Calculated properties

Within DFT-HSE06, a Si vacancy with added 2 H near the interface of SiO2 on the polar faces of 4H-SiC (3.2 Å from the SiO2/4H-SiC(0001) Si-face interface (interface 1), on the 4H-SiC side) (remark: one site in one model; a broken-symmetry spin state; this method missed its lab check) is found to have a transition level above valence band of 4H-SiC (0/-1) of 1.38 eV.